We ran r2SCAN+rVV10 on initially clean m-HfO2(-111) with an adsorbed HCl density of 3.1 × 10¹⁴ cm⁻² (1.31 nm² cell) (remark: a rebuilt layer, which a real surface needn't reach) and found that its number of broken back bonds per cell is 1.